Q: What does r2SCAN on HSE06 geometries give for the (S_O–S_O) defect complex in monoclinic hafnia (charge +1, spin 1/2, on the O site with 3 Hf at a mean 2.08 Å and the O site with 3 Hf at a mean 2.08 Å, about C1 symmetry, nucleus: Hf with 6 O at 2.04 to 2.26 Å and 1 S at 2.60 Å, 2.6 Å from the atom with the most spin) (remark: this charge is never the stable one; the isotropic part lacks core polarization)?
A: The isotropic hyperfine coupling constant of ¹⁷⁷Hf is -8.44 MHz and the ¹⁷⁷Hf dipolar HFC A_dip (A∥ = A_iso + 2A_dip) is -0.38 MHz.